Calculated properties

Crystal  Symmetry  Functional  DOS within ~0.2 eV of EF [states/eV per atom]  avg. Fermi velocity vF [10⁵ m/s]
cubic NiCuAl  F4̄3m  r²SCAN  0.478  7.270